Calculated properties

| Compound | Space group | System | Theory | Remark | Result |
|---|---|---|---|---|---|
| gas-phase ion-pair formation e⁻ + Ir(EtCp)(CO)2 → Ir(CO)2⁻ + EtCp⁺ + e⁻ | - | - | ωB97M-V//ωB97X-D3(BJ) | not checked against measurements; far from the other functionals; a ground state's spin is unsure | thermodynamic energy threshold E_thr at 0 K 10.35 eV |
| Al(iPr-amd)(CH3) adsorbed on Co(0001) | - | iPr-amd: N,N'-diisopropylacetamidinate | r2SCAN+rVV10//rev-vdW-DF2 | the same calculation in rev-vdW-DF2 missed its lab check | formation energy referenced to solid Al and gas-phase CH4, NH3 and H2 5.31 eV |
| Rh | Fm-3m | O trapped at a vacancy, O next to 3 Rh | r²SCAN | not checked against measurements | interstitial O–vacancy binding energy without zero-point correction (positive = attractive) 1.54 eV; vacancy trapping energy of interstitial oxygen with zero-point correction (positive when trapping is favorable) 1.57 eV |
| the gas-phase reaction Ta(OH)4 → Ta(OH)3 + OH | - | - | a collision-limit estimate on ωB97M(2)//PBE0-D3(BJ) | not checked against measurements | log₁₀ of the upper-bound high-pressure-limit rate coefficient in s⁻¹ at 200 °C -29.7; log₁₀ of the upper-bound high-pressure-limit rate coefficient in s⁻¹ at 300 °C -21.5; log₁₀ of the upper-bound high-pressure-limit rate coefficient in s⁻¹ at 400 °C -15.7 |
| the reactant complex of the gas-phase ligand exchange Al(CH3)2Cl + Zn(C2H5)2 → Al(C2H5)(CH3)Cl + Zn(C2H5)(CH3) | - | singlet | PBE0-D3(BJ)//ωB97X-D3(BJ) | not checked against measurements | H_rel (298 K, separated reactants as zero) -65.7 kJ/mol |
| amorphous InGaZnO4 | - | O atom (neighbours Ga at 1.86 Å (which has 4 O), Zn at 1.99 Å (4 O), In at 2.14 Å (6 O); 2.71 Å from the defect) at an O vacancy (charge 0; the missing O was bonded to 3 In and 1 Zn; nearest metals In at 1.5 Å, In at 2.0 Å, In at 2.4 Å, Zn at 2.5 Å and Zn at 3.1 Å), broadened by 1 eV, energy scale aligned to the experimental peak of ZnO | r2SCAN with a full core hole | not checked against measurements; a learned potential made the glass | cross section at the 1st of 2 maxima in the O K-edge NEXAFS spectrum 1.11 Mb; σ_peak (O K-edge, 2nd of 2 peaks) 0.66 Mb |
| H-terminated Si0.5Ge0.5(100)-(2×1) (one H per dimer atom) | - | C atom (in C4H10Al; bonded to 2 H, C and Al; one of 2 alike) of reacted AlEt3 (split into C4H10Al (on Ge) and C2H5 (on Si)), adsorption density 0.82 nm⁻² | HSE06 ΔSCF on r2SCAN+rVV10 geometries | not checked against measurements; one random arrangement of the alloy; other products may be lower | C 1s binding energy shift relative to C bonded to 2 H, C and Al in gas-phase triethylaluminum -0.94 eV |
| α-LiBi | - | r2SCAN-optimized geometry | r2SCAN + Boltzmann transport with a constant mean free path | this method missed its lab check; so anisotropic that a polycrystal's value can lie far from the mean | Hall carrier concentration nH at 295 K (from the magnitude of the mean RH) 7.23 ×10²² cm⁻³; Hall mobility at 295 K normalized to a 1 nm mean free path 0.855 cm²/(V s) |
| bare Ru(0001) | - | reaction Hf(NEtMe)4 → Hf(NEtMe)3* + NEtMe* (Hf(NEtMe)4 = tetrakis(ethylmethylamido)hafnium) at a full inhibitor layer of acetylacetone (enol) (bound by Hacac → C5H7O2* + ½ H2; 2.5 per nm²), less one molecule per cell,, 1.57 nm² cell | rev-vdW-DF2//r2SCAN+rVV10 | not checked against measurements; from a constrained structure, not a true saddle | energy of the transition state with respect to the separated reactants 0.24 eV; activation barrier from the adsorbed state 1.35 eV; ETS(inhibited) − ETS(uninhibited), each at its best site 2.56 eV |
| adsorbed W(CH3)4 on Si-terminated tetragonal WSi2(112) | - | - | RPBE//rev-vdW-DF2 | the same calculation in rev-vdW-DF2 missed its lab check; some starts fell apart, so it may be short-lived | formation energy relative to W(s), CH4(g) and H2(g) 4.86 eV |
| two-atom system of uncharged Mg and Ar in free space | - | spin treatment: unrestricted, state: lowest found | scalar-relativistic r2SCAN | - | total spin squared ⟨S²⟩ at an interatomic distance of 0.9 Å 0.00; total spin squared ⟨S²⟩ at an interatomic distance of 1 Å 0.00; total spin squared ⟨S²⟩ at an interatomic distance of 1.1 Å 0.00; total spin squared ⟨S²⟩ at an interatomic distance of 1.2 Å 0.00; total spin squared ⟨S²⟩ at an interatomic distance of 1.3 Å 0.00; total spin squared ⟨S²⟩ at an interatomic distance of 1.4 Å 0.00 |
| gaseous TaHCl4⁺ | - | doublet, cation of: tetrachlorohydridotantalum | ωB97X-D3(BJ) | - | Ta partial atomic charge (Hirshfeld) 0.69 e; H partial atomic charge (Hirshfeld) 0.13 e; lowest Hirshfeld partial charge on any Cl atom 0.04 e; most positive Hirshfeld charge on a single Cl atom 0.05 e; Hirshfeld spin population on the Ta atom 0.10; Hirshfeld spin population on the H atom 0.69 |
| gaseous Ru(CNMe) | - | name: (methyl isocyanide)ruthenium | binary-encounter-Bethe (BEB) theory on Hartree-Fock orbitals with an ωB97M-V threshold | not checked against measurements; Hartree-Fock's electronic state may differ from DFT's | maximum total electron-impact ionization cross section 14.4 Å²; electron energy at the ionization cross section maximum 70 eV |
| diamond cubic Si | Fd-3m | interstitial W, net spin 1 μB at charge +1 and 0 μB at charge 0 | r²SCAN | such energies were too low in their lab check | vertical PL energy, conduction band electron captured by the defect at q = +1 0.58 eV; vertical optical transition energy for electron ionization at q = 0 0.72 eV; Eem^vert (h⁺ capture, initial q = 0) 0.06 eV; vertical optical transition energy for hole ionization at q = +1 0.20 eV |
| gaseous Mo(NtBu)2(OH)2⁻ | - | doublet, anion of: bis(tert-butylimido)dihydroxomolybdenum | ωB97X-D3(BJ) | - | zero-point energy 7.593 eV |
| SiH3OC(CH3)(CHC(CH3)(O)) adsorbed on Sc/Si-terminated ScSi(010) (axes c < a < b) | - | - | optB88-vdW//rev-vdW-DF2 | the same calculation in rev-vdW-DF2 missed its lab check on binding energies; the program warned about an electronic state; a lower, chelated state may have been missed | Gibbs adsorption energy within the harmonic approximation at 200 °C and 10 Pa -2.13 eV; Gibbs adsorption energy within the harmonic approximation at 300 °C and 10 Pa -1.81 eV; Gibbs adsorption energy within the harmonic approximation at 400 °C and 10 Pa -1.48 eV |
| gas-phase reaction Rh(allyl)(cod) + H2 → RhH(cod) + propene | - | cod: 1,5-cyclooctadiene | r2SCAN-D4//PBE0-D3(BJ) | not checked against measurements | reaction enthalpy at 298 K 115.8 kJ/mol |
| two-atom system of uncharged O and In in free space | - | lowest-energy state found, with respect to the isolated atoms | scalar-relativistic PBE0 | not checked against measurements | interaction energy ΔE_int at 0.2 Å 7379.0 eV; interaction energy ΔE_int at 0.25 Å 4561.7 eV; interaction energy ΔE_int at 0.3 Å 2983.2 eV; interaction energy ΔE_int at 0.35 Å 2058.4 eV; interaction energy ΔE_int at 0.4 Å 1481.0 eV; interaction energy ΔE_int at 0.45 Å 1086.0 eV |
| gaseous CF3OCF3 | - | name: bis(trifluoromethyl) ether | ωB97M-V without VV10//ωB97X-D3(BJ) | - | total dipole moment 0.02 D; average static electronic dipole polarizability 5.50 Å3 |
| a-HfAl2O5 | - | reaction Hf-O + HF → Hf-F + H-O of one molecule with one Hf-O bond, for one 2.23 Å bond chosen as representative, with 5 O around the Hf under attack and 1 Al plus 2 Hf around the leaving O, at 100° and 140° to the bond | r2SCAN on r2SCAN+rVV10 geometries | the same calculation in r2SCAN+rVV10 missed its lab check on reaction energies; a learned potential made the glass; other bonds change too; the search is unsure in glasses with a metal; the molecule falls apart with no barrier | net reaction energy E_rxn (reference: molecule in vacuum and empty glass matrix, negative values favorable) 0.31 eV |
| fluorinated monoclinic HfO2(-111), with 18.3 F per nm² | - | reaction Hf(dmae)* + 3 F* → Hf vacancy + HfF3(dmae)(g) (dmae = 2-dimethylaminoethoxide) at a top Hf atom (originally bonded to already come out onto the surface, 6.3 Å from its site, and has 6 F), in a rebuilt form of the surface, 1.31 nm² cell | HSE06-D3(BJ)//r2SCAN+rVV10 | not checked against measurements; the surface has many rebuilt forms, and lower ones may exist; the surface is metastable, as it has a lower form | E_des of the etch product 3.06 eV |
| one-electron reduction of [RuF3(H2O)3]⁺ to [RuF3(H2O)3] in aqueous solution | - | - | r2SCAN-D4/SMD//B3LYP-D4 with 12 explicit outer waters | the method's mean absolute error on like measurements is 0.30 V | standard redox potential (vs. SHE) 0.61 V |
| wurtzite Al0.67Sc0.33N in which Be replaces 18.8% of the cations and 6.25% of the N sites are left vacant for charge compensation | - | fully relaxed, single Al23Sc16Be9N45 SQS, single domain | r2SCAN+rVV10 | not checked against measurements | piezoelectric constant e33 2.71 C/m2; piezoelectric constant e31 -0.61 C/m2; piezoelectric constant e15 -0.08 C/m2; e31,f -2.47 C/m2 |
| α-Al2O3 | R-3c | point defect P_Al, defect charge -2, P in a relaxed off-site position, scattering by free carriers excluded, 1e20 defects per cm³, at 300 K within the RTA | PBEsol (partly with r2SCAN force constants) + T-matrix and Boltzmann transport | the same calculation in r2SCAN missed its lab check on dopants that give free carriers; the defect's scattering is probably a little low | frequency at which the cumulative κL reaches 50% of its total 3.8 THz; MFP at the 50% point of the phonon thermal conductivity accumulation function 47 nm |
| 3C-SiC | F-43m | Ta on Si's site | r²SCAN | - | Bader charge of the Ta atom in charge state +1 2.15 e |
| α-cristobalite SiO2(101) slab with single (Q3) silanols at a coverage of 4.9 nm⁻² | - | C atom (in a molecule with no bond to the surface; bonded to 3 H and C; one of 3 alike) of intact adsorbed (3-aminopropyl)triethoxysilane, adsorption density 0.61 nm⁻² | r2SCAN ΔSCF on r2SCAN+rVV10 geometries | its lab check passed, but had no case like this | C 1s binding energy (referenced to the vacuum level of the adsorbate-free surface, calibrated to one measured line) 290.21 eV |
| an extra In atom in amorphous SiOCN with 11% H | - | Fermi level at mid-gap | DD-PBE0 on r2SCAN geometries | not checked against measurements; the glass is a bond-switching model | energetically favored charge state 1 e |
| wurtzite GaN | P6_3mc | point defect Ti_i, total magnetic moment 1 μB for q = +3 and 2 μB for q = +2 | DD-r2SCAN | one vibration describes it poorly; such barriers missed their lab check, and real ones can be far lower | Marcus barrier for conduction-band electron capture by the +3 charge state 0.12 eV; Marcus barrier for hole capture in charge state +2 0.30 eV |
| gas-phase dissociative ionization e⁻ + ZrCl4(NMe3) → ZrCl4⁺ + NMe3 + 2 e⁻ | - | - | r2SCAN-D4//ωB97X-D3(BJ) | not checked against measurements | thermodynamic energy threshold E_thr at 0 K 12.02 eV |
| baddeleyite (ZrO2) | - | point defect Zr_i, charge +3, spin 1/2, about C1 symmetry, nucleus: Zr with 7 O at 2.01 to 2.36 Å and 1 Zr at 2.57 Å, 2.57 Å from the atom with the most spin | PBEsol on HSE06 geometries | hardly checked against measurements for such a metal; the orbital term is left out, and may be large; the isotropic part lacks core polarization | ⁹¹Zr anisotropic hyperfine coupling constant b (A∥ = a + 2b) -16.6 MHz |
| CoSi | P2_13 | O_i diffusion | r2SCAN+rVV10 on rescaled r2SCAN geometries | not checked against measurements | Em (3D diffusion, without ZPE) 1.08 eV; 3D diffusion barrier with r2SCAN zero-point correction 1.04 eV |
| HfZrO4 | P-1 | Y on Hf's site, an ordered alloy | DD-RSH-CAM | - | Y–O nearest-neighbour bond length for charge +1 2.17 angstrom; off-centre displacement of the Y atom at charge +1 0.18 angstrom; Y–O nearest-neighbour bond length for charge -1 2.17 angstrom; off-centre displacement of the Y atom at charge -1 0.04 angstrom |